compound; case; functional; remark; result
unsupported (-111) nanosheet comprising 6 cationic layers of m-HfO2 (P21/c); bare, doped with 1 Y for Hf and 1 interstitial H per 44 Å² cell, dopants in the second cation layer; r2SCAN on r2SCAN+rVV10 geometries; not checked against measurements; "solution energy (taking up bixbyite Y2O3 and H2O and giving off monoclinic HfO2) 0.248 eV per Y; vacuum-level offset of the doped film minus that of the undoped film (dopant-side face relative to the opposite face) 0.06 eV"
unsupported 6-cation-layer (100) slab cleaved from ferroelectric o-Hf0.5Zr0.5O2 (Pca21); polar axis c, Hf and Zr in alternate planes, 1×2 cell, bare, doped with 2 Y for Hf and 1 O vacancy per 51 Å² cell, dopants in the second cation layer at the face with the lower vacuum level before doping; one-shot HSE06 on r2SCAN+rVV10 orbitals and geometries; "not checked against measurements; the doped film is only metastable"; doping reaction energy (reactant: bixbyite Y2O3, by-product: monoclinic HfO2) 0.544 eV per Y
unsupported 6-cation-layer ZrO2 (101) slab cleaved from the tetragonal P42/nmc phase; indexed with a = 3.6 Å, b = 3.6 Å, c = 5.2 Å, no adsorbates, Y-doped in the second cation layer, 2 Y on Zr sites and 1 O vacancy per 45 Å² cell; PBEsol on r2SCAN+rVV10 geometries; not checked against measurements; "doping reaction energy (reactant: bixbyite Y2O3, by-product: monoclinic ZrO2) -0.573 eV per Y; vacuum-level offset of the doped film minus that of the undoped film (dopant-side face relative to the opposite face) -0.95 eV"
a free-standing (0001) film of 7 cation layers cut from α (corundum, R-3c) Al2O3; indexed on a 4.8 × 4.8 × 13.0 Å cell, 2×2 cell, bare, doped with 1 Y for Al per 78 Å² cell, dopants in the second cation layer; LDA on r2SCAN+rVV10 geometries; not checked against measurements; "solution energy (taking up bixbyite Y2O3 and giving off corundum) 2.209 eV per Y; vacuum-level offset of the doped film minus that of the undoped film (dopant-side face relative to the opposite face) -0.18 eV"